{"formula": "CuGaS4Sn", "sg": "I-4", "xc": "r2SCAN meta-GGA", "Kurtz–Perry effective second-harmonic generation coefficient dKP [pm/V]": 28.4, "maximum second-order NLO coefficient d for co-polarized fundamental and SH waves [pm/V]": 38.9, "Miller coefficient [pm/V]": 0.119}
{"formula": "CaAl2As2", "sg": "R-3m", "case": "at 300 K", "xc": "r2SCAN meta-GGA", "lattice contribution to the thermal conductivity along a within one grain of size 100 nm [W/m·K]": 9.7, "single-grain lattice thermal conductivity κl (b axis, 100 nm grain) [W/m·K]": 9.7, "lattice thermal conductivity along the c axis within a single 100 nm grain [W/m·K]": 7.3}
{"formula": "Al3Au4MgSr2", "sg": "P-4m2", "xc": "r2SCAN meta-GGA", "(1/ρ)(dρ/dT) at 300 K [% per K]": 0.35, "ρ(77 K) [μΩ·cm]": 6.9, "electrical resistivity ρ at 300 K of a 8 nm wire oriented along the most favourable of the three axes [μΩ·cm]": 43, "current-weighted carrier mean free path ℓ (300 K) [nm]": 4.6, "Drude momentum relaxation time at 300 K [fs]": 6.4, "electronic thermal conductivity from the Wiedemann–Franz law at 300 K [W/m·K]": 22}
{"formula": "AlGaMn4", "sg": "P-1", "xc": "r2SCAN meta-GGA", "upper limit of the phonon spectrum [cm-1]": 327, "average phonon frequency ⟨ω⟩ [cm-1]": 185, "Debye temperature θD from the average phonon frequency [K]": 354, "largest gap in the phonon spectrum [cm-1]": 11, "vibrational zero-point energy [meV/atom]": 34.3, "specific heat cv at 298 K [J/(g K)]": 0.440}